Calculated properties

Q: What does ωB97M-V/SMD//B3LYP-D4 give for the transition state in the aqueous oxidation of the Ge-H bond of Ge(GeH3)(SiH3)2-H (a cluster model of SiGe) by HO2⁻ (3 further explicit waters, etchant at 1 mol/L, one-step oxidation; at this point: Ge-O forms, H-O forms, Ge-H breaks and O-O breaks) (remark: probably too high, as this functional overestimates saddles with a long O-O bond)?
A: The WBI of the Ge–H bond to the leaving group is 0.62, the IAO atomic charge at the Ge centre is -0.08 e, the net atomic charge of the leaving H from IAO population analysis is 0.10 e and the Wiberg bond index of the forming Ge–O bond is 0.18.